1. CuNbN2 [R-3m], (01-12) surface: DFT (r2SCAN) ionization energy 4.96 eV
2. Al2Ge2O7 [P-1], (010)-oriented surface: DFT (r2SCAN) ionization energy 7.74 eV
3. manganese oxide MnO [I-4m2], (112)-oriented surface: r²SCAN+U ionization energy 4.50 eV
4. BaKr2F6 [C2/m], (001) surface: DFT (r2SCAN) ionization energy 7.79 eV